First-principles data

Compound & Space group & Case & Method & Result \\
\hline
tetragonal AlGa$_3$ & I4/mmm & at 16 GPa & r2SCAN+rVV10 & theoretical band gap 0.0 eV \\
orthorhombic Ba$_2$SiO$_4$ & - & at 6 GPa & r2SCAN+D3(BJ) & mean electron mass 0.64 electron masses \\
monoclinic TiSi$_3$O$_8$ & C2/m & on the lattice of GeSi3O8 & r²SCAN & theoretical band gap 2.3 eV \\
RbCuTiN2 & P-4m2 & +1.6% biaxial strain in the (110) plane & PBEsol & energy relative to the unstrained cell 4.505 meV/atom; mean in-plane stress, positive in tension 2.800 GPa \\